crystal  space group  case  method  remark  result
amorphous InGaZnO4 of low density (5.53 g/cm³)  -  In atom (with a share of the trapped electrons; neighbours O at 2.22, 2.23 and 2.26 Å; H at 1.82 Å; nearest metal In at 2.84 Å; 1.82 Å from the defect) at an O vacancy with one H 2.5 Å away (charge -1; as H on metal; the missing O was bonded to 4 In; the metals nearest to the vacant site are In at 1.9 Å, In at 2.0 Å, In at 2.5 Å, In at 2.7 Å and Ga at 3.6 Å)  HSE06 on r²SCAN geometries  such values missed their lab check, which had only other elements; a learned potential made the glass; metals trap two of the electrons, and in HSE06 such forms are almost never as stable as charge +1; includes a lasting rearrangement of the glass  quadrupole coupling constant C_Q of ¹¹⁵In -348 MHz; asymmetry parameter of the nuclear quadrupole interaction 0.34
amorphous gallium-zinc oxide (1:1 Ga:Zn)  -  Ga atom (bonded to 4 O; 3.31 Å from the defect) at interstitial H (charge -1; as H on metal; nearest metals Zn at 1.7 Å, Zn at 1.7 Å, Zn at 2.8 Å, Zn at 3.1 Å and Ga at 3.2 Å)  r2SCAN  not checked against measurements; a learned potential made the glass; usually not the lowest form at this charge; without the cell's charged background, about 0.2 eV higher per unit of positive charge; with the core hole its sign may differ  initial-state chemical shift of the Ga 1s binding energy from its mean in the defect-free film -0.50 eV; initial-state contribution to the Ga 1s binding energy shift, referenced to the same atom with no defect present -0.21 eV
A-lanthana  -  F dopant on an O site neighboring a La vacancy defect, charge -3, spin 1/2, on the O site with 4 La at a mean 2.39 Å, about Cs symmetry, nucleus: La with 7 O at 2.37 to 2.80 Å, 3.86 Å from the atom with the most spin  DD-PBE0 on HSE06 geometries  -  site spin magnetisation (Voronoi-cell integration) 0.076 electrons
MoBr2(ads) → MoBr(ads) + Br(ads) on Si-terminated Mo5Si3(110)  -  -  optB88-vdW//rev-vdW-DF2  this method puts whole depositions too far uphill  ΔE_r (each adsorbed species calculated separately) 0.46 eV
bare (10-10) facet of hexagonal wurtzite ZnO  -  F atom (bonded to 2 Zn of the surface) of the adsorbed product of the step WF5* → WF4* + F* (earlier: WF6 dissociates at its bond to F), adsorbate coverage of 0.75 per nm²  r²SCAN on r²SCAN+rVV10 geometries  the product may have lower forms  ground-state q_Bader(F) -0.74 e; F Bader charge (core-hole state, incl. hole charge) -0.01 e; increase in the adsorbate's Bader electron population with the core hole (an overestimate of the charge transfer) 0.23
AlN(0001) with a 3:4 ratio of adsorbed F to top-layer Al  -  surface Al atom (bonded to 3 N, and to C of the adsorbate; 1.8 Å below the adsorbate-free surface's top heavy atom) beside reacted ZnEt2 (split into C2H5Zn (on F) and C2H5 (on Al)), adsorbate coverage of 1.00 per nm²  r²SCAN on r²SCAN+rVV10 geometries  the slab has an unscreened polarization field; other products may be lower  ground-state q_Bader(Al) 2.40 e; Al Bader charge (core-hole state, incl. hole charge) 2.57 e
Ti(CH3)2* dissociation to Ti(CH3)* and CH3* on the silicon-terminated (021) surface of C49-phase TiSi2 (a < c < b setting)  -  -  r²SCAN+rVV10//rev-vdW-DF2  the same calculation in rev-vdW-DF2 missed its lab check; a bond is so stretched that an adsorbate may be little more than its pieces  activation barrier relative to the adsorbed reactant 0.01 eV
antiparallel bilayer of GaSe-type AlSe on GaSe in AbbA BaaB stacking  -  stacking sequence read from the bottom up, capital letters denote anions, lattice-matched by strain  LDA  not checked against measurements  d_int (distance between the layers' facing atomic planes) 3.174 Å; potential step (top vacuum minus bottom vacuum) 35.7 mV; interlayer shear mode of rigid layers 13.9 cm⁻¹; interlayer breathing mode of rigid layers 27.8 cm⁻¹
interstitial oxygen close to the interface between Al2SiO5 and GaN(0001)  -  0.4 Å into the amorphous Al2SiO5 from interface 2, the N face, (000-1), of GaN against Al2SiO5, bonded to 1 H + 1 N at charge 0, bonded to 2 Al at charge -2  TASK  one site in one model; a metastable level in HSE06; includes a wider rearrangement of the stack; the defect moves or rebonds away from this site; the same calculation in HSE06 missed its lab check  defect transition level (0/-1) above E_V of GaN 0.04 eV; defect transition level (-1/-2) above E_V of GaN 0.07 eV
amorphous multicomponent oxide with In, Ga and Zn cations in a mole ratio of 2:1:3  -  O atom (neighbours Zn at 1.92 Å (which has 4 O), Zn at 1.94 Å (4 O), Zn at 1.97 Å (5 O), Zn at 1.98 Å (4 O)), defect-free quenched configuration #7, spectral broadening 1 eV, measured ZnO peak used as the energy calibration standard  r²SCAN with half a core hole  such values missed their lab check; a learned potential made the glass  O K-edge absorption onset at a cross section of 0.25 Mb 531.87 eV; O K-edge XAS centroid (528–548 eV) 539.32 eV; O K-edge XAS peak position (1st of 3 peaks) 534.1 eV; E_peak (O K-edge XAS, 2nd of 3 peaks) 537.7 eV; oxygen K-edge NEXAFS peak position (3rd peak out of 3) 539.9 eV
amorphous-phase La2Si2O7  -  reaction La-O + H2S → La-SH + H-O of one molecule with one La-O bond, at one 2.64 Å bond selected for low transition-state and product energies, attacked La coordinated by 9 O, leaving O by 3 La, La–O–La angles of 95° and 138° to the breaking bond  r²SCAN on r²SCAN+rVV10 geometries  not checked against measurements; a learned potential made the glass; other bonds change too; the search is unsure in glasses with a metal  energy of the pre-reaction complex relative to the gas-phase molecule and the bare glass -0.24 eV
low-cristobalite SiO2(101) (single-silanol coverage: 4.9 nm⁻²)  -  band of the O-H stretch of weakly hydrogen-bonded OH bonded to Al and Si (one mode per cell) at the reacting site after the step O-SiMe3* + AlMe2(OiPr) → O-AlMe(OiPr)* + SiMe4 (earlier: SiMe3(NMe2) binds at O-H and loses NMe2 as HNMe2), 1.6 nm² surface cell  rev-vdW-DF2  the product may have lower forms  average interatomic distance in the bonds that stretch 0.987 Å
Si (silicon)  -  substitutional Au neighboring substitutional Sb, charge 0, spin 1, about C3v symmetry, nucleus: Si with 4 Si at 2.36 Å, 5.9 Å from the atom with the most spin, mean of 6 alike  DD-PBE0 on HSE06 geometries  the ground state is unsure; the isotropic part lacks core polarization  A_iso(²⁹Si) -11.3 MHz; ²⁹Si anisotropic hyperfine parameter b (with A∥ = a + 2b) -2.23 MHz
Al–O scission reaction between HBr and a water-solvated aluminum silicate cluster (Al(OH)2(H2O)-OSi(OH)3)  -  3 additional explicit water molecules, 1 M preassociated etchant, incoming ligand binds to the metal first  B3LYP-D4/C-PCM  this method missed its lab check; the metal has fewer neighbors than in many solids, so may react far more easily than its film; the metal may hold too few waters; ωB97M-V's barriers on metals are below measured ones; forms with a further bridge, which can be much lower, were left out  free energy rise between the two structures that determine the ωB97M-V barrier (25 °C) 55.1 kJ/mol
the gas-phase ligand exchange IrCp(CO)2 + AlCl3 → IrCl(CO)2 + AlCpCl2  -  -  ωB97X-D3(BJ)  -  entropy change of the reaction at 298 K and 1 bar 29.7 J/(mol K)
a-In-Ga-O (In:Ga = 1:1) containing an F_i defect  -  site where it relaxes to a fluoride ion in the -1 charge state, F coordinated to two Ga (2.00, 2.13 Å) and one In (2.31 Å), Fermi level at the CBM, referenced to ½F2  DD-PBE0  a learned potential made the glass; not checked against measurements; one site in one model; includes a lasting rearrangement of the glass  E_form, charge state -1 -3.54 eV
CO on the SrO-terminated, hydroxylated tetragonal SrTiO3(001) surface (3.3 nm⁻² OH bridging two Sr atoms, 3.3 nm⁻² lattice OH)  -  molecularly adsorbed at 0.83 per nm²  r²SCAN+rVV10  the real surface's reconstruction is left out; the surface is metastable, as it has a lower form; a bond of the surface opens  slab deformation energy 1.03 eV; E_def(adsorbate) 0.71 eV; interaction energy of the deformed adsorbate and surface -2.09 eV; nonlocal dispersion contribution to the adsorption energy -0.16 eV; change in vibrational zero-point energy (ZPE) due to adsorption 0.07 eV; largest harmonic wavenumber of the adsorbed species 1485 cm⁻¹
amorphous multicomponent oxide with In, Ga and Zn cations in a mole ratio of 1:1:4  -  Zn atom (neighbours O at 1.90, 1.94 and 1.99 Å; H at 1.75 Å; nearest metal Zn at 2.83 Å; 1.75 Å from the defect) at an O vacancy holding one H (charge 0; as H on metal; the missing O was bonded to 1 In and 2 Zn; nearest metals Zn at 1.8 Å, Zn at 1.9 Å, In at 2.5 Å, Zn at 2.8 Å and In at 3.0 Å)  r2SCAN  a learned potential made the glass; this form is never the stable one in HSE06  integrated s spin density within the atom's PAW sphere 0.002 electrons; l = 1 projected spin population in the atom's PAW augmentation sphere 0.004 electrons; l = 2 spin population in the atom's PAW augmentation sphere 0.006 electrons
Ga7AlAs8  F-43m  Cd on Ga's site, an ordered alloy, on the 24g site with 4 As neighbours at a mean 2.46 Å, in the growth that favours it most, with chemical potentials relative to the elements of -0.23 eV for Cd and -0.8 eV for Ga  r²SCAN with HSE06 band edges  not checked against measurements  defect formation energy at the valence band maximum (q = -1) 1.05 eV; defect formation energy E^f for a mid-gap Fermi level 0.31 eV
the gas-phase dissociative ionization e⁻ + CF3CHFCF3 → i-C3F7⁺ + H + 2 e⁻  -  parent molecule: 1,1,1,2,3,3,3-heptafluoropropane  CCSD(T)//ωB97X-D3(BJ)  -  thermodynamic energy threshold E_thr at 0 K 14.41 eV
surface-hydroxylated anatase TiO2(001) (4.7 OH_t/nm²)  -  intact adsorbed trisilylamine, adsorbate coverage of 0.78 per nm²  r²SCAN on r²SCAN+rVV10 geometries  the real surface's full reconstruction is left out  adsorption-induced vacuum level shift ΔE_vac (relative to the surface without adsorbate) -0.27 eV
Ge (germanium)  -  substitutional P neighboring substitutional S, at the measured lattice, charge +1, C3v symmetry, atom: the defect's S, with 3 Ge as neighbours  r2SCAN  -  Einstein wavenumber ν̃_E in the stiffest direction with the remaining atoms held fixed 280 cm⁻¹; single-atom vibrational frequency along the axis of intermediate stiffness with all other atoms frozen 280 cm⁻¹; single-atom vibrational frequency in the softest direction with all other atoms frozen 134 cm⁻¹
adsorbed Si monomer on clean α-Al2O3(0001)  -  -  transition-state theory on PBEsol  the same calculation in r2SCAN+rVV10 missed its lab check on barriers; the prefactor is assumed, and may be tenfold off  jump rate per path along the easiest diffusion direction at 25 °C 1000 s⁻¹; jump rate per path along the easiest diffusion direction at 100 °C 120000 s⁻¹; jump rate per path along the easiest diffusion direction at 250 °C 2.9e+07 s⁻¹; jump rate per path along the easiest diffusion direction at 400 °C 6.5e+08 s⁻¹
PdSi  Pnma  free-standing 1.23 nm thick (001) film, 16 atomic layers, both faces Si-terminated and cut 0.73 Å above the next Pd layer, 300 K, current along [010]  PBEsol + non-self-consistent spin-orbit coupling on rescaled r²SCAN geometries  not checked against measurements  ballistic-limit G/W 8.75 G₀/nm; G_ballistic/A 0.556 ×10¹⁵ S/m²; ballistic G/A as a fraction of the bulk value 1.13; bulk-normalized conductivity (CRTA, same τ as bulk) 0.736
bare CoSi2(111), ending in a Si-Co-Si trilayer  -  ordered monolayer of the carboxylic acid C11H5F17O2 (R-COOH → RCOO* + ½ H2, R = 1H,1H,2H,2H-perfluorodecyl), packing density 2.34 molecules/nm², 2 per supercell  BEEF-vdW on rev-vdW-DF2 geometries  this kind of calculation missed its lab check; such changes were mostly too negative  ΔWF upon coating -1.04 eV
zinc blende Si0.5Ge0.5  No. 216  P dopant on a Ge site neighboring an interstitial O atom, an ordered alloy, charge 0, spin 1/2, about Cs symmetry, nucleus: Si with 1 P at 2.31 Å and 3 Ge at 2.39 to 2.41 Å, 2.31 Å from the atom with the most spin  DD-PBE0 on HSE06 geometries  this charge is never the stable one; probably depends on the cell's size; sensitive to the k-mesh  site spin magnetisation (Voronoi-cell integration) 0.047 electrons
Ge3N4 (germanium(IV) nitride)  No. 176  β-Si3N4-type phase, tensile loading in the [2-1-10] direction, all other stresses zero  HSE06 on r²SCAN geometries  on a coarse k-mesh that may miss the band edges  E_g at the highest stress reached with r2SCAN 1.07 eV
loss of one O atom from adsorbed CHC(O)CC(O)O to the Ir(100) surface, leaving CHC(O)CCO* and O*  -  -  harmonic transition-state theory on rev-vdW-DF2  this method missed its lab check on barriers  log10 k_fwd (s⁻¹) at 200 °C 6.8; log10 k_fwd (s⁻¹) at 300 °C 7.9; log10 k_fwd (s⁻¹) at 400 °C 8.7; log10 of the reverse rate constant in s⁻¹ at 300 °C, per site at unit coverages 10.0
monoclinic ZrO2  P21/c  Se on O's site, on the O site with 3 Zr neighbours at a mean 2.09 Å, net spin 0 μB at charge 0 and 1 μB at charge -1  HSE06  -  offset ΔQ of the potential energy curve minima for charge states 0 and -1 1.77 amu^½ Å; maximum atomic displacement between charge states 0 and -1 0.17 Å
diffusion of the interstitial N along the coincidence interface of tetragonal MoSi2(110) with N-terminated wurtzite AlN(000-1)  -  coincidence-site match of 4:9 surface cells, θ = 0.1°, AlN strain -2.8%, -3.1%  PBEsol  the same calculation in r2SCAN missed its lab check; an idealized interface  point-defect segregation energy from bulk MoSi2 (negative if exothermic) -3.50 eV
Cl-adsorbed ZrN(100) (θ = 9.5 Cl/nm², initially adsorbate-free surface)  -  removal of one surface atom as ZrCl4(g), 0.84 nm² supercell  r²SCAN+rVV10  not checked against measurements; an upper bound  energy required for removal at the least strongly held site found, any ligands being taken from the surface 4.00 eV
Pb2ZrTiO6 (PZT 50/50)  No. 160  Re dopant on a Zr site  r2SCAN  -  QTAIM charge of the Re atom with the defect in the +3 charge state 3.08 e; QTAIM charge of the Re atom with the defect in the +2 charge state 2.83 e; QTAIM charge of the Re atom with the defect in the +1 charge state 2.55 e; QTAIM charge of the Re atom with the defect in the 0 charge state 2.26 e; QTAIM charge of the Re atom with the defect in the -1 charge state 2.09 e; QTAIM charge of the Re atom with the defect in the -2 charge state 1.95 e